With PBEsol on HSE06 geometries, we obtain for the H-O pair (H_i–O_P) in zincblende InP in No. 216 (charge state +1, total spin 1/2, approximate point group C3v) (remark: this charge is never the stable one) a net spin on all the H atoms of 0.22 electrons, a net spin on all the In atoms of 0.37 electrons, a net spin on all the O atoms of 0.06 electrons and a net spin on all the P atoms of 0.35 electrons.